When tetragonal InPaO$_{4}$ (space group I4$_{1}$/amd) is calculated with r2SCAN meta-GGA, the electronic dielectric permittivity ε$_{el}$ (r2SCAN meta-GGA) is 5.37.
We ran r²SCAN+D4 on a (10$\bar{1}$)-oriented surface of monoclinic Ge$_{5}$Te$_{6}$ (space group C2/m) and found that its surface energy is 0.3 J m-2.